{"formula": "SrIrAl2", "sg": "#160", "xc": "r²SCAN", "C_abs/V of a small sphere in water (400–700 nm) [μm²/μm³]": 29, "C_abs/V of a small sphere in water (700–1350 nm) [μm²/μm³]": 6.2}
{"formula": "Au8Ga2Sn", "sg": "C2/m", "xc": "r²SCAN", "C_abs/V of a small sphere in water (400–700 nm) [μm²/μm³]": 18, "C_abs/V of a small sphere in water (700–1350 nm) [μm²/μm³]": 2.7}
{"formula": "La3SbN", "sg": "#194", "xc": "r²SCAN+rVV10", "C_abs/V of a small sphere in water (400–700 nm) [μm²/μm³]": 17, "C_abs/V of a small sphere in water (700–1350 nm) [μm²/μm³]": 11}
{"formula": "TiCuZn6", "sg": "P4/mmm", "xc": "r²SCAN", "C_abs/V of a small sphere in water (400–700 nm) [μm²/μm³]": 13, "C_abs/V of a small sphere in water (700–1350 nm) [μm²/μm³]": 4.3}